First-principles data

formula & space group & case & functional & remark & distance between the Sc-N neighbours that the load stretches most (at 28% shear strain) [Å] & distance between the Sc-N neighbours that the load stretches most (at 31.5% shear strain) [Å] & distance between the Sc-N neighbours that the load stretches most (at 35% shear strain) [Å] \\
\hline
scandium nitride ScN & Fm$\bar{3}$m & shear plane (110), shear direction [1$\bar{1}$0], remaining stresses zero & DFT-r2SCAN & past the first instability in r2SCAN & 2.714 & 2.785 & 2.856 \\